DFT results

## Sc4AgAlSi4 (P4/m), (201) surface
r2SCAN results
surface energy σ: 1.36 J m⁻²

## CuAsTe (Pnma), (100) surface
PBEsol results
surface energy σ: 0.40 J m⁻²

## LiNbO3-type ScFeO₃ (R3c)
HSE06 results
ΔE_f: -2.72 eV per atom

## AlMg₂AgS₄ (Pmn2₁)
r2SCAN results
clamped-ion permittivity ε_∞ computed with the r2SCAN functional: 4.40

## Be₂Ca₃Si₄ (P6̄2m)
r2SCAN results
average energy of a set of vacancies: 1.92 eV

## ErTl₃Se₃ (0001) surface (R3̄)
r2SCAN results
remark: 4f levels left out
ionisation energy: 4.15 eV

## FeB-type CuY
r2SCAN results
mass density: 5.89 g/cm3
energy above the lowest-energy combination of other phases: -39 meV atom⁻¹
cohesive energy: 4.26 eV per atom
total density of states (TDOS) at E_F: 0.64 per eV per atom

## Hg₂AgBS₄ (I4̄)
r²SCAN+rVV10 results
net magnetization: 0.00 μB per atom

## Ta₈Rh₇AlSr₁₆O₄₈ (I4/m)
r²SCANh results
net magnetization: 0.00 μB per atom

## ordered Mg₀.₆Hg₀.₄Se (Cmc2₁)
r2SCAN results
clamped-ion permittivity ε_∞ computed with the r2SCAN functional: 5.85

## Ba9Ca17PdO27 (P3m1)
r²SCAN0 results
atomic volume: 15.7 Å³/atom

## La₃SiN (100) surface (Pnma)
r2SCAN results
surface energy σ: 0.71 J m⁻²

## Sr2Ag2In (C2/c)
r2SCAN results
K_0: 40 GPa

## ScPtAl (Pnma)
r²SCANh results
atomic volume: 17.4 Å³/atom

## Ta₄SrRaN₈ (P3̄1m)
HSE06 results
theoretical E_g: 3.64 eV

## BiSb₃Se₆ (P2₁/m)
r²SCANh results
net magnetization: 0.00 μB per atom

## Mn₂LaGe₂ (I4/mmm)
r2SCAN results
atomic volume: 19.8 Å³/atom

## Hf4ZrC4 (Cm), (31-2) surface
r2SCAN results
surface energy σ: 1.93 J m⁻²

## Pt13B2 (P-1)
r2SCAN results
mass density: 18.62 g/cm3
energy above the lowest-energy combination of other phases: 24 meV atom⁻¹
cohesive energy: 5.85 eV per atom
total density of states (TDOS) at E_F: 0.57 per eV per atom

## Pd₉Si₂ (001) surface (Pnma)
r2SCAN results
work function: 4.63 eV

## Ti₂ZrS (021) surface (Cmcm)
r2SCAN results
work function: 3.71 eV

## Nb3Sb (Pm-3n)
r2SCAN results
direction-averaged CLTE at 300 K (full QHA with r2SCAN): 7.3 ×10⁻⁶ K⁻¹
proportion of the positive part of the thermal expansion coefficient α at 300 K cancelled by phonons with Grüneisen parameter γ < 0, from the r2SCAN functional: 0.00 %

## η-Pd₂Zr₄O
r2SCAN results
ΔE_f: -1.25 eV per atom

## Hg₇MgRb₁₆F₃₂ (001) surface (Pmmm)
r2SCAN results
surface energy σ: 0.21 J m⁻²

## gamma-Y2Si2O7 (P21/c)
HSE06 results
theoretical E_g (direct): 6.80 eV
theoretical band gap in the presence of spin-orbit coupling: 6.73 eV

## HgBiSb (P3m1), (01-11) surface
r²SCAN+rVV10 results
surface energy σ: 0.45 J m⁻²

## RhBiS (P2₁3)
r²SCAN+rVV10 results
theoretical E_g: 0.61 eV

## HfMn6GaGe5 (P-6m2)
r2SCAN results
mass density: 8.52 g/cm3
energy above the lowest-energy combination of other phases: 28 meV atom⁻¹
cohesive energy: 3.94 eV per atom
total density of states (TDOS) at E_F: 0.22 per eV per atom

## Mo₃Zn₂Li₂O₁₂ (Pnma)
r²SCAN+U results
mass density: 4.44 g/cm3
energy above the lowest-energy combination of other phases: -2 meV atom⁻¹

## monoclinic AlNbO4 (C2/m)
HSE06 results
theoretical E_g (direct): 5.47 eV
mass density: 4.36 g/cm3
energy above the lowest-energy combination of other phases: -31 meV atom⁻¹

## InBi₃O₆ (Ia3̄)
HSE06 results
theoretical E_g: 3.40 eV

## BiYLa (I4/mmm)
r2SCAN results
atomic volume: 33.0 Å³/atom